First-principles data

initially unpassivated silver (111) surface with hydrogen adsorbed to an areal density of 10.4 atoms/nm², 0.86 nm^2 surface supercell by rev-vdW-DF2//r2SCAN+rVV10 (remark: r2SCAN+rVV10 missed its lab check on level shifts) -> E_vac − EF 5.01 eV, Φ(modified) − Φ(unmodified) 0.27 eV
an adlayer of RuCp on Al/Ru-terminated RuAl(110), 1.77 nm² cell by rev-vdW-DF2 (remark: at best metastable in rev-vdW-DF2; a forced packing, past saturation) -> Φ(θ = 4.5 nm⁻²) 3.75 eV, average QTAIM (Bader) charge per adsorbate at 4.5 nm⁻² -0.36 e